Simulation summary

compound; symmetry; system; method; mean tensile surface stress (τ11 + τ22)/2 [N/m]
CaBiO2F; P2_1/m, no. 11; (100) face, F termination above CaBi; r2SCAN; 0.5